First-principles data

* C diffusion in the Σ9 symmetric tilt grain boundary of fcc Ir with (221) boundary plane and [1-10] tilt axis: r²SCAN (remark: this method missed its lab check) relative energy of substitutional C, referenced to the most stable C state there 1.65 eV, interstitial C energy relative to the most stable C site there 0.00 eV